crystal  system  functional  remark  thermodynamic charge transition level ε(0/-1) referenced to the GaN valence band maximum [eV]
Ga_Si near the SiO2/GaN polar-face interfaces  1.3 Å into the amorphous SiO2 from interface 2, the N face, (000-1), of GaN against SiO2, at a site bonded to 1 N + 3 O  r2SCAN  one site in one model; a metastable level in HSE06; the same calculation in HSE06 missed its lab check  0.24